pseudomorphic cobalt on rhodium (110) by rev-vdW-DF2 (remark: the same calculation in r2SCAN+rVV10 missed its lab check on wetting; two layers have merged into one denser, buckled layer) → energy per atom to add monolayer 3 from the unstrained bulk metal -0.12 eV